| compound | case | method | remark | result |
|---|---|---|---|---|
| AlI3 surface species on the mixed Al–Ni termination of NiAl(110) with cyclopentadienyl (Cp) preadsorbed at an areal density of 3.7 nm⁻² | surface cell area 1.64 nm² | rev-vdW-DF2 | an adsorbed state may be short-lived; it may split as it lands | net Bader charge of the adsorbate 0.00 e; adsorption-induced work function shift Δφ 1.07 eV; highest unscaled harmonic adsorbate frequency ω_max 373 cm^-1 |
| Cl-modified Al(111) (4.8 Cl nm⁻² added to the bare surface) | recoil ejection of AlCl from the surface, kick along the outward normal to the group fragment of 1 Al and 1 Cl as a whole with ligands that it shared with its neighbours, which has 9 Al-Al and 1 Cl-Al bonds to the surface and whose Al lies 5.60 Å below the highest atom, 0.83 nm² cell at 0 K, one trajectory after a recoil of 5.005 eV, the departing fragment being the kicked atoms with any ligands that hung on them, less any that have broken away | r²SCAN molecular dynamics | - | upward displacement of the departing fragment at t = 14.52 fs 0.56 Å; upward displacement of the departing fragment at t = 29.34 fs 1.07 Å; upward displacement of the departing fragment at t = 45.73 fs 1.54 Å; upward displacement of the departing fragment at t = 70.41 fs 2.03 Å; upward displacement of the departing fragment at t = 107.65 fs 2.52 Å; upward displacement of the departing fragment at t = 205.04 fs 3.02 Å |
| non-crystalline In–Ga–Zn oxide with [In]:[Ga]:[Zn] = 1:1:2 | In atom (bonded to 5 O; to 6 O without the defect; 2.39 Å from the defect) at an O vacancy (charge +2; the missing O was bonded to 1 In and 2 Ga; nearest metals Ga at 1.8 Å, In at 2.4 Å, Ga at 2.7 Å, Ga at 3.2 Å and In at 3.6 Å) | r²SCAN | such values missed their lab check, which had only other elements; a learned potential made the glass | C_Q(¹¹⁵In) -202 MHz; asymmetry ηQ of the quadrupole coupling tensor 0.82 |
| trivalent silicon defect (neighbors: 2 Ge + 1 O) near the interface of Si-lattice-matched strained Si0.75Ge0.25(001) with a HfO2-on-SiO2 dielectric | 0.4 Å into the Si0.75Ge0.25 from interface 4, the lower (001) face of Si0.75Ge0.25 against SiO2, total charge 0, reaction: Si• + HF → Si-F + H | RPBE | one path at one site in one model; an end point may not be fully relaxed; not checked against measurements | ΔE of reaction, isolated reactants to isolated products -0.03 eV |
| Co(acac)3 adsorbed on Co/Si-terminated CoSi(100) precovered with 1.3 acac per nm² | 1.56 nm² cell, acac: acetylacetonate | r²SCAN+rVV10//rev-vdW-DF2 | the same calculation in rev-vdW-DF2 missed its lab check on clean surfaces; the slab's lower magnetic state isn't used | energy of adsorption (negative = exothermic) -1.05 eV |
| B-substituted InGaZnO4 (R3m, 11.1% of the Zn sublattice, 1.4×10²¹ cm⁻³) | crystalline, separate Ga and Zn layers, periodic dopants (q = 0, site sym. m), undoped r2SCAN cell, w/o SOC | r²SCAN | the same calculation in HSE06 missed its lab check; another form is close in energy, and other methods may prefer it | cc component of the optical mass tensor for undoped host bands rigidly filled to the same electron density 0.519 m_e; m_opt,⊥c (undoped host, RBA, matched electron concentration) 0.444 m_e |
| N on O's site near the interface of amorphous Al2O3 on amorphous InGaZnO4 | 2.7 Å into the amorphous InGaZnO4 from interface 2, at a site bonded to 1 Ga + 2 In + 1 Zn | HSE | one site in one model; the defect moves or rebonds away from this site | integrated spin density in charge state +4 1 μB; nearest-neighbour distance of the N atom (N–O), q = +4 1.287 Å; IAO atomic charge of N for the defect in charge state +4 0.15 e; maximum Hirshfeld spin moment on a single atom (N), charge state +4 0.52 μB |
| reaction Si2Cl6* → 2 SiCl3* on Si-terminated C54-TiSi2(111) precovered with 5.1 I per nm² | surface cell area 1.36 nm² | RPBE//rev-vdW-DF2 | the surface itself rearranges; the barrier may be too low, as DFT didn't follow the whole path | Ea,app (from the gas-phase reactant) 3.89 eV |
| wurtzite ZnO | K on Zn's site, charge 0, spin 1/2, about Cs symmetry, nucleus: Zn with 4 O at 1.95 to 1.98 Å, 4.67 Å from the atom with the most spin, mean of 2 alike | DD-PBE0 on HSE06 geometries | - | spin density integrated over the atom's Voronoi cell 0.003 electrons |
| bare Mo(110) | C atom (bonded to 3 H and C; C-C 1.51 Å) of intact adsorbed Ru(EtCp)2, coverage 0.89 per nm² | RPBE ΔSCF on r²SCAN+rVV10 geometries | not checked against measurements; partly dissociated, with a bond stretched by over 18% | core-level C 1s binding-energy shift (relative to C bonded to 3 H and C in gaseous Ru(EtCp)2, after adding the adsorbate-free surface's work function) -0.95 eV |
| gas-phase reaction Sn(CH3)2(OH)2 + H2O → Sn(CH3)(OH)3 + CH4 | - | transition-state theory with Eckart tunneling on CCSD(T)//ωB97X-D3(BJ) | the same calculation in ωB97M-V missed its lab check on rates; its basis overbinds saddles with such heavy atoms, so the barrier is probably too low | log₁₀[k∞(100 °C)/(cm³ molec⁻¹ s⁻¹)] -32.1; log₁₀[k∞(200 °C)/(cm³ molec⁻¹ s⁻¹)] -28.4; log₁₀[k∞(300 °C)/(cm³ molec⁻¹ s⁻¹)] -25.9; log₁₀[k∞(400 °C)/(cm³ molec⁻¹ s⁻¹)] -24.1 |
| aqueous oxidation of the Si-Si bond of Si(OH)-Si at a corner of a ten-atom cage cut from silicon and capped with H, as on a (111) face (a cluster model of silicon) by H2O2 with F⁻ | multi-step oxidation pathway, 3 extra explicit waters, 1 mol L⁻¹ pre-associated etchant | PBE0-D3(BJ)/SMD//B3LYP-D4 | this method missed its lab check | Gibbs free energy of the reactant complex relative to the separated reactants at 25 °C 4.1 kJ mol⁻¹; free energy ΔG of the reaction intermediate referenced to infinitely separated reactants (adduct, 25 °C) 57.2 kJ mol⁻¹; ΔG‡ of TS2 for Si–O formation with Si–Si cleavage, O–O cleavage and H transfer at 25 °C, measured from the separated reactants 63.1 kJ mol⁻¹; product-complex free energy at 25 °C, referenced to the free reactants -465.5 kJ mol⁻¹ |